Simulation summary

Formula  Space group  System  Method  Remark  Surface energy [J/m2]
NiCu(11$\bar{2}$0) surface  No. 187  4.9 Å thick film  EAM (force field)  -  1.83
Ga2AlP2As  P3m1  (11-20) surface, 5.9 Å film  PW91  doubtful: it includes the strain energy of another functional's geometry  0.81
CoPt$_{2}$Ni(110) surface  No. 47  4.3 Å thick film  BLYP  doubtful: it includes the strain energy of another functional's geometry  1.28
zinc-blende HgTe(110) surface  -  4.7 Å thick film  DFT (PBE)  -  0.08
CsTlClI(110) surface  No. 99  3.5 Å thick film  DFT-LDA  doubtful: it includes the strain energy of another functional's geometry  0.17
MnZn$_{3}$(0001) surface  No. 194  6.5 Å thick film  vdW-DF  -  1.19
cotunnite-type SrH2  Pnma  (001) surface, 18.0 Å film  optB88-vdW  doubtful: it includes the strain energy of another functional's geometry  0.73
NiAl$_{2}$(11$\bar{2}$0) surface  No. 164  7.0 Å thick film  DFT (PBEsol)  -  1.58
Li$_{3}$Sb(11$\bar{2}$0) surface  No. 194  6.8 Å thick film  DFT (PBE)  doubtful: it includes the strain energy of another functional's geometry  0.67
ordered SnSe$_{0.5}$Te$_{0.5}$(100) surface  No. 12  21.3 Å thick film  DFT (PBEsol)  -  0.37
Ni2TlSe2  I4/mmm  (101) surface, 7.3 Å film  MACE-MPA-0 (machine-learned potential)  -  0.20
Zr$_{2}$Ti$_{2}$CrN$_{5}$(010) surface  No. 71  8.7 Å thick film  SevenNet-0 (machine-learned potential)  -  1.14
ordered Ga$_{0.75}$Al$_{0.25}$As$_{0.5}$P$_{0.5}$(010) surface  No. 8  7.9 Å thick film  r2SCAN meta-GGA  -  0.83
WP(110) surface  No. 109  6.8 Å thick film  DFT (PBEsol)  -  2.13
NiCuZn$_{2}$(110) surface  No. 47  8.4 Å thick film  r2SCAN meta-GGA  doubtful: it includes the strain energy of another functional's geometry  1.39
ordered InAs$_{0.75}$Sb$_{0.25}$(11$\bar{2}$0) surface  No. 156  8.9 Å thick film  DFT (PBE)  -  0.32